First-principles data

- SiGe (11-20) (R-3m, #166), H-terminated 7.9 Å slab: DFT (LDA) (remark: doubtful: it includes the strain energy of another functional's geometry) E_surf with the bulk solid and H2 molecules as reference states 0.111 J m⁻²
- zinc-blende SnGe (110), H-terminated 8.8 Å slab: PET-OMAD-S (machine-learned potential) E_surf with the bulk solid and H2 molecules as reference states 0.420 J m⁻²
- 4H-Ge (P63/mmc), (0001) surface, 6.6 Å film, hydrogen-capped: DFT-PBE (remark: doubtful: it includes the strain energy of another functional's geometry) E_surf with the bulk solid and H2 molecules as reference states 0.273 J m⁻²
- cubic diamond (C), (111) surface, H-terminated 6.2 Å slab: PET-MAD-S 1.6 (machine-learned potential) E_surf with the bulk solid and H2 molecules as reference states -0.771 J m⁻²
- Si2GeSn (11-20) (R3m, #160), H-terminated 4.1 Å slab: DFT-PBE E_surf with the bulk solid and H2 molecules as reference states 0.166 J m⁻²
- SnSiGe2 (11-20) (R3m, #160), H-terminated 4.1 Å slab: optB88-vdW (remark: doubtful: it includes the strain energy of another functional's geometry) E_surf with the bulk solid and H2 molecules as reference states 0.340 J m⁻²
- GeSi3 (Fmm2), (100) surface, 7.8 Å film, hydrogen-capped: PET-OMAD-S (machine-learned potential) E_surf with the bulk solid and H2 molecules as reference states 0.202 J m⁻²
- 4H-SiC (10-10), H-terminated 5.3 Å slab: PET-OMat-S (machine-learned potential) E_surf with the bulk solid and H2 molecules as reference states -0.169 J m⁻²
- SnGeSi (100) (C2/m, #12), H-terminated 18.7 Å slab: DFT-PBE (remark: doubtful: it includes the strain energy of another functional's geometry) E_surf with the bulk solid and H2 molecules as reference states 0.318 J m⁻²
- SnGe4Si (010) (Imm2, #44), H-terminated 4.1 Å slab: DFT-PBEsol E_surf with the bulk solid and H2 molecules as reference states 0.329 J m⁻²
- SnSi2 (Imm2), (010) surface, 6.1 Å film, hydrogen-capped: PET-MAD-S 1.6 (machine-learned potential) E_surf with the bulk solid and H2 molecules as reference states 0.403 J m⁻²
- SnSi2Ge3 (11-20) (P3m1, #156), H-terminated 8.1 Å slab: MACE-MPA-0 (machine-learned potential) E_surf with the bulk solid and H2 molecules as reference states 0.192 J m⁻²
- Si3Ge2Sn (100) (Imm2, #44), H-terminated 4.1 Å slab: DFT-PBEsol (remark: doubtful: it includes the strain energy of another functional's geometry) E_surf with the bulk solid and H2 molecules as reference states 0.252 J m⁻²
- SiGe3 (11-20) (P3m1, #156), H-terminated 6.0 Å slab: PET-OMat-S (machine-learned potential) E_surf with the bulk solid and H2 molecules as reference states 0.201 J m⁻²
- SnSi3 (010) (Fmm2, #42), H-terminated 4.8 Å slab: DFT (r2SCAN) E_surf with the bulk solid and H2 molecules as reference states 0.319 J m⁻²
- Si-I (001), H-terminated 5.5 Å slab: DFT-PBE E_surf with the bulk solid and H2 molecules as reference states 0.466 J m⁻²